Simulation summary

r2SCAN predicts that a Zn atom (bonded to 5 O; 2.07 Å from the defect) at an O vacancy with one H 3.6 Å away (charge -1; as H on metal; the missing O was bonded to 2 Ga and 1 Zn; the metals nearest to the vacant site are Ga at 1.5 Å, Ga at 1.6 Å, Zn at 2.1 Å, Ga at 3.2 Å and Ga at 3.2 Å) in amorphous Ga-Zn oxide (Ga:Zn = 2:1) (remark: not checked against measurements; a learned potential made the glass; metals trap two of the electrons; includes a lasting rearrangement of the glass; without the cell's charged background, about 0.2 eV higher per unit of positive charge; with the core hole its sign may differ) has an initial-state contribution to the Zn 1s binding energy shift from the average over Zn atoms in the defect-free film of -0.56 eV and a ΔE_B(Zn 1s, initial state) with respect to the same site in the defect-free cell of 0.11 eV.

r2SCAN predicts that a Zn atom (bonded to 4 O; to 5 O without the defect; 2.35 Å from the defect) at an O vacancy (charge +2; the missing O was bonded to 5 Zn; nearest metals Zn at 2.3 Å, Zn at 2.3 Å, Zn at 2.4 Å, Zn at 2.6 Å and Zn at 2.7 Å) in a-Ga-Zn-O (cation ratio Ga:Zn = 1:5) (remark: not checked against measurements; a learned potential made the glass; includes a lasting rearrangement of the glass; without the cell's charged background, about 0.2 eV higher per unit of positive charge; with the core hole its sign may differ) has an initial-state contribution to the Zn 1s binding energy shift from the average over Zn atoms in the defect-free film of 0.21 eV and a ΔE_B(Zn 1s, initial state) with respect to the same site in the defect-free cell of 0.48 eV.

r2SCAN predicts that a Zn atom (bonded to 5 O; 3.99 Å from the defect) at interstitial H (charge -1; as H on metal; nearest metals In at 1.8 Å, In at 2.1 Å, Zn at 2.2 Å, Zn at 2.4 Å and Zn at 3.2 Å) in amorphous phase of In-Ga-Zn-O with 1:1:4 cation stoichiometry (remark: not checked against measurements; a learned potential made the glass; usually not the lowest form at this charge; without the cell's charged background, about 0.2 eV higher per unit of positive charge; with the core hole its sign may differ) has an initial-state contribution to the Zn 1s binding energy shift from the average over Zn atoms in the defect-free film of -0.07 eV and a ΔE_B(Zn 1s, initial state) with respect to the same site in the defect-free cell of -0.23 eV.

r2SCAN gives a Zn atom (bonded to 4 O; 3.72 Å from the defect) at an O vacancy holding one H (charge -1; as H on metal; the missing O was bonded to 1 Ga and 3 Zn; nearest metals Zn at 1.5 Å, Ga at 1.7 Å, Zn at 2.0 Å, Zn at 2.3 Å and Ga at 3.5 Å) in amorphous phase of In-Ga-Zn-O with 1:3:6 cation stoichiometry (remark: not checked against measurements; a learned potential made the glass; metals trap two of the electrons, and in HSE06 such forms are almost never as stable as charge +1; without the cell's charged background, about 0.2 eV higher per unit of positive charge; with the core hole its sign may differ) an initial-state contribution to the Zn 1s binding energy shift from the average over Zn atoms in the defect-free film of -0.09 eV and a ΔE_B(Zn 1s, initial state) with respect to the same site in the defect-free cell of -0.02 eV.

r2SCAN predicts that a Zn atom (with a share of the trapped electrons; neighbours O at 1.98 and 1.98 Å; H at 1.67 Å; nearest metal In at 2.57 Å; 1.53 Å from the defect) at an O vacancy with one H 2.0 Å away (charge -1; as H on metal; the missing O was bonded to 3 In and 1 Zn; the metals nearest to the vacant site are Zn at 1.5 Å, In at 2.0 Å, In at 2.3 Å, In at 2.8 Å and In at 3.0 Å) in a-In-Zn-O (cation ratio In:Zn = 1:1) (remark: not checked against measurements; a learned potential made the glass; it may ionize in a larger cell; metals trap two of the electrons, and in HSE06 such forms are almost never as stable as charge +1; without the cell's charged background, about 0.2 eV higher per unit of positive charge; with the core hole its sign may differ) has an initial-state contribution to the Zn 1s binding energy shift from the average over Zn atoms in the defect-free film of 1.42 eV and a ΔE_B(Zn 1s, initial state) with respect to the same site in the defect-free cell of 1.22 eV.

r2SCAN predicts that a Zn atom (bonded to 4 O; 3.02 Å from the defect) at an O vacancy (charge +2; the missing O was bonded to 1 In and 3 Zn; nearest metals Zn at 2.5 Å, In at 2.8 Å, Zn at 2.9 Å, Zn at 3.0 Å and Zn at 3.1 Å) in a-In-Zn-O (cation ratio In:Zn = 1:2) (remark: not checked against measurements; a learned potential made the glass; without the cell's charged background, about 0.2 eV higher per unit of positive charge; with the core hole its sign may differ) has an initial-state contribution to the Zn 1s binding energy shift from the average over Zn atoms in the defect-free film of -0.05 eV and a ΔE_B(Zn 1s, initial state) with respect to the same site in the defect-free cell of 0.17 eV.

r2SCAN predicts that a Zn atom (bonded to 4 O; 2.88 Å from the defect) at an O vacancy holding two H (charge +2; as one H on metal and a hydroxyl; the missing O was bonded to 2 In and 2 Zn; nearest metals Zn at 1.9 Å, Zn at 1.9 Å, In at 2.6 Å, In at 2.9 Å and Zn at 3.3 Å) in amorphous In-Zn oxide (In:Zn = 1:5) (remark: not checked against measurements; a learned potential made the glass; without the cell's charged background, about 0.2 eV higher per unit of positive charge; with the core hole its sign may differ) has an initial-state contribution to the Zn 1s binding energy shift from the average over Zn atoms in the defect-free film of -0.40 eV and a ΔE_B(Zn 1s, initial state) with respect to the same site in the defect-free cell of -0.07 eV.

r2SCAN gives a Zn atom (neighbours O at 1.96, 1.97 and 2.01 Å; H at 1.66 Å; nearest metal Zn at 2.75 Å; 1.66 Å from the defect) at an O vacancy holding one H (charge -1; as H on metal; the missing O was bonded to 2 In and 2 Zn; nearest metals Zn at 1.7 Å, Zn at 2.0 Å, In at 2.3 Å, In at 2.4 Å and Ga at 3.5 Å) in amorphous phase of In-Ga-Zn-O with 5:1:3 cation stoichiometry (remark: not checked against measurements; a learned potential made the glass; it may ionize in a larger cell; metals trap two of the electrons, and in HSE06 such forms are almost never as stable as charge +1; without the cell's charged background, about 0.2 eV higher per unit of positive charge; with the core hole its sign may differ) an initial-state contribution to the Zn 1s binding energy shift from the average over Zn atoms in the defect-free film of 1.22 eV and a ΔE_B(Zn 1s, initial state) with respect to the same site in the defect-free cell of 0.95 eV.

r2SCAN predicts that a Zn atom (bonded to 3 O; to 4 O without the defect; 2.36 Å from the defect) at an O vacancy holding two H (charge +2; as one H on metal and a hydroxyl; the missing O was bonded to 4 Zn; nearest metals Zn at 1.8 Å, Zn at 1.9 Å, Zn at 2.1 Å, Zn at 2.4 Å and Zn at 3.4 Å) in a-Ga-Zn-O (cation ratio Ga:Zn = 1:2) (remark: not checked against measurements; a learned potential made the glass; without the cell's charged background, about 0.2 eV higher per unit of positive charge; with the core hole its sign may differ) has an initial-state contribution to the Zn 1s binding energy shift from the average over Zn atoms in the defect-free film of 1.29 eV and a ΔE_B(Zn 1s, initial state) with respect to the same site in the defect-free cell of 0.75 eV.

r2SCAN gives a Zn atom (bonded to 4 O; 3.93 Å from the defect) at an O vacancy holding one H (charge -1; as H on metal; the missing O was bonded to 2 In and 2 Zn; nearest metals In at 2.0 Å, Zn at 2.0 Å, In at 2.1 Å, Zn at 2.3 Å and Ga at 3.4 Å) in amorphous phase of In-Ga-Zn-O with 2:1:2 cation stoichiometry (remark: not checked against measurements; a learned potential made the glass; it may ionize in a larger cell; metals trap two of the electrons, and in HSE06 such forms are almost never as stable as charge +1; without the cell's charged background, about 0.2 eV higher per unit of positive charge; with the core hole its sign may differ) an initial-state contribution to the Zn 1s binding energy shift from the average over Zn atoms in the defect-free film of -0.23 eV and a ΔE_B(Zn 1s, initial state) with respect to the same site in the defect-free cell of -0.06 eV.